Computed values

[HISS] triclinic C6H6N4O2 (P-1), (001) biaxial strain, ε = -1.5%: theoretical band gap = 4.60 eV
[PBEsol] tetragonal BaZnSb2 (I4/mmm), at the lattice parameters of BaZnBi2: theoretical band gap = 0.00 eV
[mTASK] tetragonal RbMg4Sb3 (P4/mmm), uniaxial strain ∥ [001]: -0.5%: theoretical band gap = 1.95 eV
[r²SCAN] monoclinic TiWNi2Si2 (P21/m), external pressure of 5 GPa: theoretical band gap = 0.00 eV